We ran r²SCAN on GaIr₂La₂ (Immm) and found that its R at λ = 450 nm is 48 %, its R at λ = 550 nm is 44 %, its R at λ = 633 nm is 47 % and its R at λ = 650 nm is 48 %.

We ran r²SCAN+rVV10 on C₄H₆NiS₆ (P2₁/c) and found that its minimum C–H interatomic distance is 1.09 Å, its NN C–C separation is 1.49 Å, its minimum C–S interatomic distance is 1.67 Å, its NN S–S separation is 2.04 Å and its minimum Ni–S interatomic distance is 2.14 Å.

When HfGa₂Sr₃O₈ (P3̄m1) is calculated with r²SCAN, the electron eff. mass (ab plane) is 0.43 m0 and the electron effective mass along the c axis is 0.44 m0.

We ran r²SCAN on PtMgBaGe₂ (I4̄m2) and found that its absorption cross section per particle volume (C_abs/V) for a small sphere immersed in water, 400 to 700 nm is 18 μm²/μm³ and its absorption cross section per particle volume (C_abs/V) for a small sphere immersed in water, 700 to 1350 nm is 9.9 μm²/μm³.